DFT results

| formula | space group | functional | remark | result |
|---|---|---|---|---|
| monoclinic NaGaSTe | No. 9 | MACE-MPA-0+D3(BJ) (machine-learned potential) | doubtful: it relaxed to a cell whose proportions differ from the given one's by over 8% | bulk modulus 29 GPa |
| cubic Ge3P4 | No. 215 | evGW0@r2SCAN | - | calculated smallest direct gap 0.893 eV |